Calculated properties

the reaction CH2CHC* → CHCHC* + H* on Ru(0001)
functional: optB88-vdW//rev-vdW-DF2
remark: not checked against measurements
reaction energy (each species adsorbed separately): -0.18 eV

CH3C(C)O* → CH3CC* + O* step on ruthenium/silicon-terminated CsCl-type RuSi(110)
functional: r2SCAN+rVV10//rev-vdW-DF2
remark: not checked against measurements
reaction energy (each species adsorbed separately): -0.20 eV